DFT results

Compound & Space group & Theory & Result & experiment \\
\hline
K5LiAs2 & P63/mmc & r2SCAN with spin–orbit coupling & valence spin splitting 0.00 meV; valence spin splitting coefficient α 0.00 eV Å; conduction spin splitting 0.00 meV; conduction spin splitting coefficient α 0.00 eV Å & - \\
paratellurite (tellurium dioxide) & - & GW (G₀W₀@r2SCAN) & computed band gap 4.59 eV & optical gap 3.75 eV (α) \\
C14H18Cl2N2O2Ti & Cc & r2SCAN+rVV10 shifted to the HSE06 gap & refractive index at 589 nm (at 41° from c) 1.71; refractive index at 589 nm (along b) 1.80; refractive index at 589 nm (at 37° from a) 1.84 & - \\
Mn4ZnSiC2 & P-6m2 & r2SCAN meta-GGA & shear modulus 86.5 GPa; Young's modulus 222 GPa; Poisson ratio 0.28; density 6.41 g/cm³; hydrostatic bulk modulus 169 GPa; universal anisotropy index 0.08 & - \\
Cs2LiNpI6 & R-3m & r2SCAN+U & band centre from the valence band top (filled shells, I 5p) -1.76 eV & - \\
La4AuZn3 & P4/mmm & r2SCAN meta-GGA & states at Fermi level with spin-orbit coupling 0.90 per eV per atom & - \\
FrRb2SiF7 & P4/mbm & r2SCAN meta-GGA & mean electron mass 0.46 electron masses & - \\
K2Sb2Te3Se & P1 & r2SCAN+rVV10 & energy of formation -0.64 eV per atom & - \\
olivine-type Mg2SiSe4 & - & r2SCAN meta-GGA & bulk modulus 49 GPa & - \\
NbRhCuGa & F-43m & r2SCAN meta-GGA & volume 14.4 Å³ per atom & - \\
Y3Ni3Ga & Cmcm & r2SCAN meta-GGA & absorption of a small sphere in water (400 to 700 nm) 19 μm²/μm³; absorption of a small sphere in water (700 to 1350 nm) 5.6 μm²/μm³ & - \\
ScNi5 & Cmmm & r2SCAN meta-GGA & states at the Fermi level per eV per atom of its element (Sc 3d) 0.18; states at the Fermi level per eV per atom of its element (Ni 3d) 0.73 & - \\